Simulation summary

We ran r2SCAN+rVV10 on the (010) surface of NaCuHf2Se5 [Cmcm] and found that its surface energy is 0.3 J/m2. When a single vanadium impurity atom in Ti₈C₂N₃ [#12] is calculated with r²SCAN, the heat of solution of V on Ti's site is 0.41 eV, the heat of solution of V on Ti's site at saturation is 0.43 eV and the change of volume by one atom of V on Ti's site is -2.8 Å³.